Computed values

Compound, System, Theory, Remark, Result
Mo(110) (clean surface), "reaction GaMe3 → GaMe2* + Me* (GaMe3 = trimethylgallium) at a full inhibitor layer of aniline (bound by aniline → C6H6N* + ½ H2; 2.6 per nm²), 1.54 nm² cell, gas at 10 Pa", transition-state theory on rev-vdW-DF2//r2SCAN+rVV10, "not checked against measurements; an unconfirmed saddle; its electronic state is in doubt; the inhibitors move aside, over an unknown barrier; with estimated vibrations", "log10 of the surface reaction rate constant relative to the adsorbed state, k in s⁻¹, T = 250 °C -9.2"
Cu(111) (clean surface), "reaction HfCp(NMe2)3 → Hf(C5H5)(NMe2)2* + NMe2* (HfCp(NMe2)3 = (cyclopentadienyl)tris(dimethylamido)hafnium) at a full inhibitor layer of butanethiol (bound by BuSH → C4H9S* + ½ H2; 6.1 per nm²), less one molecule per cell,, 1.48 nm² cell, gas at 10 Pa", transition-state theory on rev-vdW-DF2//r2SCAN+rVV10, "not checked against measurements; a surface atom is drawn up, over an unknown barrier; from a constrained structure, not a true saddle; its electronic state is in doubt; with estimated vibrations", "log10 of the surface reaction rate constant relative to the adsorbed state, k in s⁻¹, T = 250 °C -27.5"
amorphous HfO2 with 6.7 OH per nm², "reaction Hf(NMe2)4 → HfC8H24N4(H)* (in which the surface's O-H bond parts, with what it took from the surface in brackets; Hf(NMe2)4 = tetrakis(dimethylamido)hafnium) at a full inhibitor layer of trimethoxy(propyl)silane (bound by Si(nPr)(OMe)3 + H* → SiC5H13O2* + CH4O; 2.5 per nm²), less one molecule per cell,, 1.19 nm² cell, gas at 10 Pa", transition-state theory on optB88-vdW//r2SCAN+rVV10, not checked against measurements; one patch of a glass that a learned potential made; with estimated vibrations, "log10 of the surface reaction rate constant relative to the adsorbed state, k in s⁻¹, T = 250 °C 4.9"
amorphous Al2O3 film surface with an areal OH density of 7.2/nm², "reaction WCl5 → WCl4* + Cl*, 1.11 nm² cell, gas at 10 Pa", transition-state theory on HSE06-D3(BJ)//r2SCAN+rVV10, r2SCAN+rVV10 missed its lab check on sticking probabilities; a higher saddle may lie on the way; an unconfirmed saddle; includes a surface proton's move; one patch of a glass that a learned potential made; other bonds change too; the adsorbed molecule has a nearly broken bond; the slab has a lower form; with estimated vibrations, "log10 of the surface reaction rate constant relative to the adsorbed state, k in s⁻¹, T = 250 °C 9.3"
amorphous Ta2O5 film surface with an areal OH density of 4.7/nm², "reaction [C2H3O2]* + Ru(tmm)(CO)3 → [C2H3O2]Ru(tmm)(CO)2* + CO (Ru(tmm)(CO)3 = tricarbonyl(trimethylenemethane)ruthenium) at a full inhibitor layer of acetic acid (bound by AcOH + OH* → C2H3O2* + H2O; 3.9 per nm²), 1.27 nm² cell, gas at 10 Pa", transition-state theory on HSE06-D3(BJ)//r2SCAN+rVV10, "not checked against measurements; from a constrained structure, not a true saddle; one patch of a glass that a learned potential made; the slab has a lower form; with estimated vibrations", "log10 of the surface reaction rate constant relative to the adsorbed state, k in s⁻¹, T = 250 °C -5.9"
amorphous SiO2 with 4.1 OH per nm², "reaction O-H* + MoCl5 → O-MoCl4* + HCl at a full inhibitor layer of 1,2,4-triazole (bound by triazole + OH* → C2H2N3* + H2O; 3.4 per nm²), 1.45 nm² cell, gas at 10 Pa", transition-state theory on optB88-vdW//r2SCAN+rVV10, not checked against measurements; one patch of a glass that a learned potential made; the slab has a lower form; with estimated vibrations, "log10 of the surface reaction rate constant relative to the adsorbed state, k in s⁻¹, T = 400 °C -11.6"
Ru(0001) (clean surface), "reaction [C2H5O]* + Ru(EtCp)2 → EtCp* + [C2H5O]Ru(EtCp) (Ru(EtCp)2 = bis(ethylcyclopentadienyl)ruthenium) at a full inhibitor layer of ethanol (bound by EtOH → C2H5O* + ½ H2; 5.7 per nm²), 1.57 nm² cell, gas at 10 Pa", transition-state theory on rev-vdW-DF2//r2SCAN+rVV10, "not checked against measurements; from a constrained structure, not a true saddle; the top may be a constrained point on the way into the layer; with estimated vibrations", "log10 of the surface reaction rate constant relative to the adsorbed state, k in s⁻¹, T = 250 °C -14.5"
"amorphous Si2N2O with 1.7 NH2, 3.4 OH and 3.4 NH per nm²", "reaction O-H* + HfCp(NMe2)3 → O-Hf(NMe2)3* + CpH (HfCp(NMe2)3 = (cyclopentadienyl)tris(dimethylamido)hafnium), 1.18 nm² cell, gas at 10 Pa", transition-state theory on ωB97M-V//r2SCAN+rVV10, r2SCAN+rVV10 missed its lab check on sticking probabilities; its edge-sharing tetrahedra may be unusually reactive; one patch of a glass that a learned potential made; the slab has a lower form; with estimated vibrations, "log10 of the surface reaction rate constant relative to the adsorbed state, k in s⁻¹, T = 250 °C 2.3"
amorphous Si3N4 with 4.3 NH2 and 4.3 NH per nm², "reaction [C5HF6O2]* + MoCl5 → Cl* + [C5HF6O2]MoCl4 at a full inhibitor layer of hexafluoroacetylacetone (enol) (bound by Hhfac + NH2* → C5HO2F6* + NH3; 1.7 per nm²), 1.16 nm² cell, gas at 10 Pa", transition-state theory on rev-vdW-DF2//r2SCAN+rVV10, not checked against measurements; a higher saddle may lie on the way; its edge-sharing tetrahedra may be unusually reactive; one patch of a glass that a learned potential made; the slab has a lower form; with estimated vibrations, "log10 of the surface reaction rate constant relative to the adsorbed state, k in s⁻¹, T = 400 °C -5.0"
"amorphous MoO3 slab with a surface OH density of 4.1 per nm², modeling the native oxide on molybdenum", "reaction Mo(NtBu)2(NMe2)2 → Mo(NtBu)2(NMe2)* + NMe2* (Mo(NtBu)2(NMe2)2 = bis(tert-butylimido)bis(dimethylamido)molybdenum), 1.46 nm² cell, gas at 10 Pa", transition-state theory on rev-vdW-DF2//r2SCAN+rVV10, "this method missed its lab check on sticking probabilities; an electron probably moves on adsorption; from a constrained structure, not a true saddle; one patch of a glass that a learned potential made; the adsorbed molecule is an ion; with estimated vibrations", "log10 of the surface reaction rate constant relative to the adsorbed state, k in s⁻¹, T = 250 °C 3.2"
amorphous TiO2 film surface with an areal OH density of 4.1/nm², "reaction O-H* + Ru(EtCp)2 → O-Ru(EtCp)* + EtCpH (Ru(EtCp)2 = bis(ethylcyclopentadienyl)ruthenium) at a full inhibitor layer of butanethiol (bound by BuSH + OH* → C4H9S* + H2O; 2.7 per nm²), less one molecule per cell,, 1.46 nm² cell, gas at 10 Pa", transition-state theory on HSE06-D3(BJ)//r2SCAN+rVV10, not checked against measurements; one patch of a glass that a learned potential made; with estimated vibrations, "log10 of the surface reaction rate constant relative to the adsorbed state, k in s⁻¹, T = 250 °C -9.6"
m-ZrO2(-111) hydroxylated with 4.5 bridging OH nm⁻², "reaction O-[C3H9Si]* + Zr(NMe2)4 → O-Zr(NMe2)3* + [C3H9Si]NMe2 (Zr(NMe2)4 = tetrakis(dimethylamido)zirconium) at a full inhibitor layer of (dimethylamino)trimethylsilane (bound by SiMe3(NMe2) + H* → SiC3H9* + C2H7N; 3.0 per nm²), 1.33 nm² cell, gas at 10 Pa", transition-state theory on rev-vdW-DF2//r2SCAN+rVV10, "not checked against measurements; a higher saddle may lie on the way; from a constrained structure, not a true saddle; with estimated vibrations", "log10 of the surface reaction rate constant relative to the adsorbed state, k in s⁻¹, T = 250 °C -29.1"
W(110) (clean surface), "reaction Hf(NEtMe)4 → Hf(NEtMe)3* + NEtMe* (Hf(NEtMe)4 = tetrakis(ethylmethylamido)hafnium) at a full inhibitor layer of butanethiol (bound by BuSH → C4H9* + S* + ½ H2; 2.7 per nm²), 1.48 nm² cell, gas at 10 Pa", transition-state theory on optB88-vdW//r2SCAN+rVV10, "not checked against measurements; its electronic state is in doubt; the inhibitors move aside, over an unknown barrier; with estimated vibrations", "log10 of the surface reaction rate constant relative to the adsorbed state, k in s⁻¹, T = 250 °C -10.9"
Cu2O(100) with 5.6×10¹⁴ cm⁻² bridging OH (copper native oxide model), "reaction O-H* + HfCl4 → O-HfCl3* + HCl at a full inhibitor layer of (dimethylamino)trimethylsilane (bound by SiMe3(NMe2) + H* → SiC3H9* + C2H7N; 2.8 per nm²), 1.43 nm² cell, gas at 10 Pa", transition-state theory on rev-vdW-DF2//r2SCAN+rVV10, "not checked against measurements; from a constrained structure, not a true saddle; the products lie above the transition state; with estimated vibrations", "log10 of the surface reaction rate constant relative to the adsorbed state, k in s⁻¹, T = 250 °C -0.7"
"bare WC(0001), ending in W", "reaction aniline → C6H6N* + H* (by C-H scission), 0.88 nm² cell, gas at 10 Pa", transition-state theory on optB88-vdW//r2SCAN+rVV10, r2SCAN+rVV10 missed its lab check on sticking probabilities; with estimated vibrations, "log10 of the surface reaction rate constant relative to the adsorbed state, k in s⁻¹, T = 250 °C 2.2"
pristine TiN(100), "reaction [CH3O]* + Ru(EtCp)2 → EtCp* + [CH3O]Ru(EtCp) (Ru(EtCp)2 = bis(ethylcyclopentadienyl)ruthenium) at a full inhibitor layer of trimethoxy(propyl)silane (bound by Si(nPr)(OMe)3 → SiC5H13O2* + CH3O*; 1.7 per nm²), less one molecule per cell,, 1.78 nm² cell, gas at 10 Pa", transition-state theory on optB88-vdW//r2SCAN+rVV10, not checked against measurements; an unconfirmed saddle; its electronic state is in doubt; with estimated vibrations, "log10 of the surface reaction rate constant relative to the adsorbed state, k in s⁻¹, T = 250 °C -7.6"